Q: What does rev-vdW-DF2 give for CH3C(CH2)(CH3)N adsorbed on the Mo/N-terminated (001) surface of β-Mo2N (remark: this method missed its lab check)?
A: The ΔEf (vs. CH4(g), NH3(g), H2(g)) is 1.77 eV.

Q: What does ωB97X-D3(BJ) give for the gas-phase silylation Co(tmeda)Cl2 + SiH4 → Co(tmeda)(SiH3)Cl + HCl (tmeda: tetramethylethylenediamine)?
A: The activation entropy at 298 K and 1 bar (from separated reactants, quartet path) is -144.6 J/(mol K) and the zero-point contribution to the activation enthalpy (from separated reactants, quartet path) is -3.8 kJ/mol.

Task: estimate the r²SCAN on HSE06 geometries result for interstitial N in boron nitride [F-43m] (charge 0, spin 1/2, about D2 symmetry, nucleus: N with 4 B at 1.53 to 1.58 Å, 2.24 Å from the atom with the most spin, mean of 4 alike) (remark: in a test radical the isotropic part was over 25% off the all-electron value).
Answer: isotropic part of the nitrogen-14 hyperfine tensor 12.0 MHz and ¹⁴N anisotropic hyperfine constant b (A∥ = a + 2b) 2.40 MHz

Task: estimate the r²SCAN+rVV10 result for Mg adatom on free-standing 1H-MoSe2 monolayer with a MoSe_6 vacancy, one Mo removed with all six nearest Se (remark: this method missed its lab check; the empty opening is metastable).
Answer: −ΔE_ads at the most stable site, relative to the free atom 4.08 eV, lowest-energy-site energy with respect to bulk magnesium -2.27 eV and most favourable site energy, adatom on the perfect sheet taken as zero -3.65 eV

Q: What does ωB97X-D3(BJ) give for gaseous TaO2Cl⁺ (doublet, cation of: chlorodioxotantalum)?
A: The mode 1 harmonic frequency (6 modes sorted low to high) is 159 cm⁻¹, the mode 2 harmonic frequency (6 modes sorted low to high) is 195 cm⁻¹, the mode 3 harmonic frequency (6 modes sorted low to high) is 227 cm⁻¹, the mode 4 harmonic frequency (6 modes sorted low to high) is 470 cm⁻¹, the mode 5 harmonic frequency (6 modes sorted low to high) is 611 cm⁻¹ and the mode 6 harmonic frequency (6 modes sorted low to high) is 1033 cm⁻¹.

Q: What does ωB97M(2)//PBE0-D3(BJ) give for the gas-phase reaction CH3NCCH2 → CH2CN + CH3?
A: The molar enthalpy of reaction at 298 K is 223.9 kJ/mol.

Q: What does transition-state theory on ωB97M(2)//PBE0-D3(BJ) give for the gas-phase reaction TiMe4 + H2S → TiMe3(SH) + CH4 (remark: not checked against measurements; the barrier from the reactants' complex may be much higher)?
A: The decadic logarithm of the rate per molecule (s⁻¹) at T = 200 °C with 100 Pa of the co-reactant is -1.9, the decadic logarithm of the rate per molecule (s⁻¹) at T = 300 °C with 100 Pa of the co-reactant is -1.0 and the decadic logarithm of the rate per molecule (s⁻¹) at T = 400 °C with 100 Pa of the co-reactant is -0.3.

Task: estimate the LAK result for a stack of amorphous HfO2 and amorphous SiO2 between TiN(001) electrodes with 1.7 more O per nm² (remark: one small model of the interface).
Answer: excess Bader electrons on the electrode per unit interface area -2.37 per nm²

Task: estimate the ωB97X-D3(BJ) result for the reactant complex of the gas-phase reaction Si(CH3)3(NHSi(CH3)3) + Si(NH2)4 → Si(CH3)3(NH2) + Si(CH3)3(NHSi(NH2)3) (singlet; second reactant: a molecular model of an amino group; surface modeled: silicon nitride).
Answer: entropy difference ΔS vs. free reactants (298 K, 1 bar) -170.0 J/(mol K) and sum of Hirshfeld charges on the atoms of the first reactant -0.02 e

Task: estimate the r²SCAN+rVV10 result for InMe3 adsorbed on Si(110), with one H on each top Si atom (coverage 0.80 per nm², intact).
Answer: shortest bond length between an In atom of the adsorbate and an H atom of the surface 2.39 angstrom

Task: estimate the r²SCAN result for O at an interstitial site in Ru2Al3 [I4/mmm] (ground-state configuration, O adjacent to 3 Al and 1 Ru, for H2O reacting to give dissolved O and free H2) (remark: not checked against measurements).
Answer: dissolution energy neglecting zero-point vibrations 1.31 eV and zero-point-corrected energy of solution ΔE_sol 1.10 eV

Q: What does scalar-relativistic LDA give for an isolated pair of neutral Be and C atoms (lowest electronic state found, spin-unrestricted) (remark: unlike r2SCAN's)?
A: The net unpaired electron count at an internuclear distance of 1.4 Å is 2.

Task: estimate the scalar-relativistic ωB97M-V result for a single gas-phase pair of neutral Ba and Ta atoms (head-on impact, CM-frame energies, lowest electronic state obtained) (remark: not checked against measurements).
Answer: distance of closest approach r0 at E = 300 eV 1.011 angstrom, distance of closest approach r0 at E = 1000 eV 0.755 angstrom and distance of closest approach r0 at E = 3000 eV 0.557 angstrom

Q: What does r²SCAN+rVV10 give for polar orthorhombic (Pca21) HfO2 with Al on 6.25% of the cation sites and compensating vacancies on 1.56% of the O sites (clamped to the polar phase's (111) plane at +2% biaxial strain, in its own lowest orientation, one quasi-random Hf30Al2O63 cell)?
A: The volume per cation is 33.43 Å3 and the σ∥ (mean in-plane stress, tensile positive) is 3.5 GPa.

Q: What does rev-vdW-DF2 give for monatomic hydrogen adsorbed on the (111) facet of NiSi terminated by both Ni and Si after uptake of 10.4 oxygen adatoms per square nanometer (1.16 nm² surface supercell) (remark: the surface itself rearranges; the layer rearranges into a lower form than its reference; the layer has a lower arrangement that the search missed; the search may have missed a lower arrangement of the layer; may include a further rebuilding of the surface)?
A: The closest H(ads)–Ni(surf) contact is 1.65 angstrom and the closest H(ads)–Si(surf) contact is 1.65 angstrom.

Q: What does GGA-PBEsol give for interstitial As diffusion in indium gallium zinc oxide [P2/m] (with its cations ordered, path: the lowest for long-range travel along one line, charge +3) (remark: a rival form or path lies close; not checked against measurements)?
A: The migration volume ΔVm = ∂Em/∂P is 0.0 Å3, the dE_m/dε for in-plane biaxial strain, (001) plane (ε > 0 in tension) is -139 meV/% and the strain sensitivity of the diffusion (migration) barrier, ∂Em/∂ε, uniaxial stress along [100], tension positive is -62 meV/%.